At the r2SCAN+rVV10 level, a bilayer of GaSe-type Ga2SeTe (Te-Ga-Ga-Se from the bottom) on ZrSe2 with its upper layer shifted 1/6 of the cell's long diagonal from AbC CaaC stacking (bottom-to-top lettering, capital letters mark anions, one common strained lattice for all layers, AbC AbbA registry at 1/3) (remark: not checked against measurements; rough, as the gap is nearly or fully closed) shows an energy relative to AbC AbbA stacking of 49.61 meV per unit cell, an interlayer spacing between the facing atomic planes of 3.672 Å and an electrostatic potential step (vacuum above minus below) of -171.3 mV.